First-principles data

| Compound | Case | Functional | Remark | Trap energy ET − EV for the +2/+1 transition, with EV of 4H-SiC [eV] | Trap energy ET − EV for the +1/0 transition, with EV of 4H-SiC [eV] | Trap energy ET − EV for the -1/-2 transition, with EV of 4H-SiC [eV] |
|---|---|---|---|---|---|---|
| C on Si's site near the interface of SiO2 on 4H-SiC(11-20) | 0.9 Å into the 4H-SiC from interface 1 | TASK | one site in one model; one charge is only metastable; the same calculation in HSE06 missed its lab check | -0.98 | -0.43 | 3.14 |